First-principles data

ωB97M-V/SMD//B3LYP-D4 with 12 explicit outer waters predicts that aqueous [WO3(C9H6NO)(OH)]²⁻ (octahedral, singlet, ligand bound by 1 phenolic O and 1 ring N; ligand, in any protonation state: 8-hydroxyquinolinate) has a total intrinsic atomic orbital charge on the outer waters of -0.59 e.